First-principles data

crystal	space group	case	method	remark	E_vac − E_VBM [eV]
WMoS₃Te	Pm	two-dimensional crystal, 1 layer	rev-vdW-DF2	doubtful	5.2
HgZnSeTe	P3m1	(11-20) surface, 6.4 Å film	HSE06	-	5.9
Cs₂KIrF₆(110) surface	Fm3̄m	6.4 Å film	r2SCAN	-	3.9
CsAuC2	P4/mmm	(110) surface, 16.7 Å film	PBEsol	-	4.5